formula, space group, functional, remark, net magnetization [Bohr magnetons per atom]
Sc3Pd7Si4 (scandium palladium silicide), No. 12, r2SCAN meta-GGA, -, 0.00
rock-salt lanthanum monoarsenide, -, r2SCAN+rVV10, -, 0.00
Cu2SnTe3 (copper tin telluride), No. 44, r2SCAN meta-GGA, -, 0.00
Cu5V2O10 (copper vanadium oxide), No. 2, r2SCAN+U, -, 0.00
dicalcium uranate, No. 15, r2SCAN meta-GGA, -, 0.00
FeAlTeO6, No. 163, r2SCAN+U, -, 0.00
InGaAlSb3 (indium gallium aluminum antimonide), No. 44, r2SCAN+rVV10, -, 0.00
Ca4MnO5 (calcium manganese oxide), No. 87, r2SCAN+U, -, 0.00
LiTmSiO4, No. 62, r2SCAN+rVV10, 4f moments left out, 0.00
BiSb3Te6, No. 160, optB86b-vdW, -, 0.00
ZnGa2SiAs4, No. 82, r2SCAN meta-GGA, -, 0.00
Hf6PtC4 (hafnium platinum carbide), No. 12, r2SCAN+rVV10, -, 0.00